Calculated properties

Calculations on argon at an interstitial site in ordered Ga0.25Al0.75P (P-43m) (ordered alloy) with DFT-r2SCAN yield a distance from the Ar atom to its nearest neighbour, Ga (charge +2) of 2.50 Å and a distance from the Ar atom to its nearest neighbour, Al (charge 0) of 2.49 Å.